| crystal | space group | functional | result |
|---|---|---|---|
| Ba2Sr6Au | Fm-3m, No. 225 | DFT-r2SCAN | nearest neighbours (Sr–Au) 3.11 Å; nearest neighbours (Ba–Sr) 4.42 Å |
| CaY2Mg | P4mm | DFT-r2SCAN | nearest neighbours (Y–Mg) 3.35 Å; nearest neighbours (Ca–Mg) 3.45 Å; nearest neighbours (Y–Y) 3.55 Å |
| K2UPuSe4 | P2/m, No. 10 | r²SCAN+rVV10 | nearest neighbours (U–Se) 2.94 Å; nearest neighbours (Pu–Se) 2.95 Å; nearest neighbours (K–Se) 3.29 Å |
| YAu6Zn6 | P6/mmm | DFT-r2SCAN | nearest neighbours (Zn–Zn) 2.65 Å; nearest neighbours (Au–Zn) 2.69 Å; nearest neighbours (Y–Au) 2.99 Å |